1. monoclinic HfO₂ in #14, Si(Hf)-Nb(Hf) pair, net spin 1 μB at charge -2 and 2 μB at charge -3: DFT (r2SCAN) (remark: may be a broken-symmetry spin state; the pair isn't bound at some charges; the host also self-traps holes; such energies were too low in their lab check) vertical emission energy for recombination of a valence band hole with the defect in charge state -3 3.59 eV
2. TiSi in #62, one Ar atom captured by the Si monovacancy, Ar next to 5 Ti and 2 Si: RPBE on rescaled r2SCAN geometries (remark: not checked against measurements; the small cell strains the interstitial, raising its energy) binding energy of interstitial argon to the vacancy excluding ZPE (positive for attraction) 5.38 eV, trapping energy of interstitial argon at the vacancy (positive if trapping is favourable, including r2SCAN zero-point energy) 5.39 eV
3. Al(N(CH₃)₂)F* → AlF* + N(CH₃)₂* on the Al-terminated NiAl(100) surface: optB88-vdW//rev-vdW-DF2 (remark: the same calculation in rev-vdW-DF2 missed its lab check) energy barrier for the surface reaction from the adsorbed initial state 0.81 eV
4. the reaction Ni(tmeda)(C2H5)Cl* → Ni(tmeda)Cl* + C2H5* on Ni(111), tmeda: tetramethylethylenediamine: harmonic transition-state theory on r2SCAN+rVV10//rev-vdW-DF2 (remark: the same calculation in rev-vdW-DF2 missed its lab check on barriers; the barrier may be too low, as DFT didn't follow the whole path) log10 kf(200 °C) in s⁻¹ 12.2, log10 kf(300 °C) in s⁻¹ 12.2, log10 kf(400 °C) in s⁻¹ 12.3, log₁₀(k_−1/s⁻¹), reverse step, per site with θ = 1 for each reacting adsorbate, T = 300 °C 4.7
5. SiH₂I₂_ad on the NiSi(111) facet terminated by both Ni and Si and already bearing PF₃ at a surface density of 2.6 nm⁻², 1.16 nm² cell: r2SCAN+rVV10//rev-vdW-DF2 (remark: the same calculation in rev-vdW-DF2 missed its lab check on clean surfaces; it may split as it lands) energy of adsorption (negative = exothermic) -0.51 eV
6. Hf(cyclo[C(CH2)CHCHCHCH])(CH3O)(MeCp)(CH3) adsorbed on Hf/N-terminated HfN(100): rev-vdW-DF2 (remark: an adsorbate's ring lies on the surface, and has nearly left its metal) shortest Hf–N bond length between adsorbate and surface 2.23 Å, shortest bond between an Hf atom of the adsorbate and an Hf atom of the surface 3.13 Å, shortest C–Hf bond length between adsorbate and surface 2.40 Å, shortest H–Hf bond length between adsorbate and surface 2.23 Å, shortest O–Hf bond length between adsorbate and surface 2.12 Å, maximum Hf–C bond distance in the adsorbate 2.64 Å
7. Mo in Im-3m, Y on Mo's site at the 1/2⟨111⟩ 71° mixed dislocation, Burgers vector 1/2⟨111⟩, line along ⟨111⟩, glide plane (110), one defect per 8.1 Å of line: DFT-PBEsol (remark: the same calculation in r2SCAN missed its lab check in other metals; a better site may be missing) binding energy to the dislocation (positive = attractive) 1.43 eV
8. GaAs, Hᵢ-Si(Ga) pair, charge +1, spin 1/2, about C3v symmetry, nucleus: As with 4 Ga at 2.44 to 2.45 Å, 8.5 Å from the atom with the most spin, mean of 3 alike: DD-PBE0 on HSE06 geometries (remark: this charge is never the stable one) ⁷⁵As nuclear quadrupole coupling constant 7.03 MHz, net spin within the atom's Voronoi cell 0.008 electrons
9. reaction Si₃H₈* → SiH₃SiH₂SiH₂* + H* on Ni-terminated δ-Ni₂Si(100) (axes b < a < c) precovered with 2.9 PF₃ per nm², 1.05 nm² cell: rev-vdW-DF2 (remark: the layer rearranges into a higher form than its reference, and a lower one may exist) Si-H separation at the saddle point for the dissociating bond 2.17 Å, ν_imag of the transition state (magnitude, slab frozen) 302 cm⁻¹, Bader charge on the adsorbate in the transition state (net) 0.27 e, zero-point energy contribution to the forward activation barrier -0.04 eV
10. monoclinic ZrO2 in P21/c, Au on Zr's site, charge -3: DFT (r2SCAN) (remark: such values missed their lab check, which had only other elements) initial-state chemical shift of the zirconium 3d binding energy for one atom 4.0 Å from the centre of the defect, referenced to the perfect lattice -0.67 eV
11. ZnSe in #216, mode I cleavage on (111), cut between atomic planes 2.45 Å apart, with Zn outermost on one side and Se on the other: HSE06 on r2SCAN geometries (remark: not checked against measurements; may depend on the slab's thickness) Griffith work of fracture after relaxation in a 1×1 in-plane cell (both fracture surfaces together) 2.60 J/m2
12. gas-phase dissociation BMe3(OMe2) → BMe2(OMe2) + CH3: B2GP-PLYP-D3(BJ)//ωB97X-D3(BJ) (remark: not checked against measurements) bond dissociation energy (BDE) at 0 K 4.13 eV
13. B on Si's site with added H near the interface of nitrided SiO2 on the polar faces of 4H-SiC, 3.7 Å into the 4H-SiC from interface 1, the Si face, (0001), of 4H-SiC against nitrided SiO2: HISS (remark: one site in one model; not checked against measurements) reaction energy ΔE for passivation with H₂ molecules as the atom reservoir (ΔE < 0 if exothermic, EF at midgap in 4H-SiC) -1.21 eV
14. beta-Si3N4 in P63/m, C on Si's site next to Hf on Si's site, charge -1, spin 1/2, about Cs symmetry, nucleus: Hf with 5 N at 2.01 to 2.30 Å, part of the defect, 2.97 Å from the atom with the most spin: hybrid DFT (HSE06) (remark: the isotropic part lacks core polarization) ¹⁷⁷Hf Fermi contact hyperfine interaction 52.0 MHz, ¹⁷⁷Hf anisotropic hyperfine parameter b (A∥ = a + 2b) -0.82 MHz
15. 180° domain wall on the (010) plane of Pca2_1 Hf₀.₅Zr₀.₅O₂, with the tetragonal pattern reversed and the polar layers in register, which is locally Pbca, cations ordered in planes that alternate along a: HSE06 on r2SCAN+rVV10 geometries (remark: not checked against measurements) domain wall formation energy per unit area -12 mJ/m²
16. amorphous 3:1:1 indium-gallium-zinc oxide, O atom (bonded to 4 In; 2.36 Å from the defect) at an O vacancy with one H 2.9 Å away (charge -1; as H on metal; the missing O was bonded to 2 In, 1 Ga and 1 Zn; the metals nearest to the vacant site are In at 1.4 Å, Ga at 1.7 Å, In at 2.5 Å, Zn at 2.5 Å and In at 3.6 Å): HSE06 on r2SCAN geometries (remark: such values missed their lab check; a learned potential made the glass; metals trap two of the electrons, and in HSE06 such forms are almost never as stable as charge +1) oxygen-17 quadrupolar coupling C_Q 2.35 MHz
17. amorphous In-Ga-Zn oxide (In:Ga:Zn = 2:1:3), Zn atom (bonded to 4 O; to 5 O without the defect; 2.36 Å from the defect) at an O vacancy holding one H (charge -1; as H on metal; the missing O was bonded to 3 In and 1 Zn; nearest metals In at 2.0 Å, Zn at 2.4 Å, In at 2.4 Å, In at 2.5 Å and Zn at 2.9 Å): DFT (r2SCAN) (remark: such values missed their lab check; a learned potential made the glass; metals trap two of the electrons, and in HSE06 such forms are almost never as stable as charge +1; includes a lasting rearrangement of the glass) ⁶⁷Zn quadrupolar coupling constant C_Q -27.8 MHz, EFG tensor asymmetry 0.21
18. (001)-oriented monoclinic HfO₂ between (001)-oriented TaN electrodes, O atom (bonded to 2 Hf at 1.89 to 2.12 Å and 1 Ta at 2.22 Å; 3.1 Å from the defect's centre; 2.0 Å into the monoclinic HfO2(001) from the electrode's outer plane) at Cl on O's site (2.2 Å into the monoclinic HfO2(001) from the electrode's outer plane) in a stack: PBEsol ΔSCF on r2SCAN geometries (remark: atoms' shifts narrowly missed their lab check; one small model of the interface; the stack has a lower, rebuilt form; the oxide's binding energies are probably too high) Fermi-level-referenced O 1s binding energy (calibrated with one measured line) 531.74 eV
19. cell of 16 MgO formula units in the NaCl structure with 2 Cd substituting for Mg, one quasi-random cell, stress-free, space group Fmmm, pseudocubic axes a ≤ b ≤ c: DFT (LDA) (remark: the same calculation in PBEsol on the r2SCAN+rVV10 structure missed its lab check) aa component of the electronic dielectric tensor 3.43, high-frequency relative permittivity ε∞ in the b direction 3.43, optical-frequency dielectric constant for E ∥ c 3.43
20. IrCl(CO)₃_ad on the IrAl(110) facet terminated by both Al and Ir and already bearing CH₃CH(CH₂)CH₃ at a surface density of 2.0 nm⁻², 1.02 nm² cell: rev-vdW-DF2 (remark: a bond is so stretched that an adsorbate may be little more than its pieces; an adsorbed state may be short-lived; it may split as it lands) q_Bader(ads) -1.45 e, work-function difference between the surface with and without the adsorbate 0.62 eV, wavenumber of the stiffest harmonic adsorbate mode 1989 cm⁻¹
21. reaction Al(CH3CH(CH2)CH3)(acac)* → Al(acac)* + CH3CH(CH2)CH3* on Al/Cu-terminated η2-CuAl(001) (axes b < c < a), acac: acetylacetonate: harmonic transition-state theory on RPBE//rev-vdW-DF2 (remark: the barrier may be too low, as DFT didn't follow the whole path; a much lower path may exist) log10 kf(200 °C) in s⁻¹ -1.5, log10 kf(300 °C) in s⁻¹ 1.2, log10 kf(400 °C) in s⁻¹ 3.2, log₁₀(k_−1/s⁻¹), reverse step, per site with θ = 1 for each reacting adsorbate, T = 300 °C 6.1
22. GaSb (F-43m) with 6.25% of the Sb atoms replaced by Si (1.1×10²¹ cm⁻³), periodic array of neutral dopants, at the undoped r2SCAN+rVV10 lattice, no spin-orbit coupling: TASK on r2SCAN geometries (remark: the same calculation in HSE06 missed its lab check) calculated doping-induced band gap change between the host-like band edges 0.021 eV
23. In₃AlAs₄ in #215, Pb(In) defect, an ordered alloy: r2SCAN+rVV10 net atomic charge of Pb from Bader analysis, defect charge state +1 0.62 e
24. Ga₂O₃ with an amorphous structure, Ga atom (bonded to 4 O at 1.83 to 1.93 Å), defect-free, quenched sample 6: LAK on r2SCAN geometries (remark: such values missed their lab check; a learned potential made the glass) C_Q (e²qQ/h) of ⁷¹Ga 17.1 MHz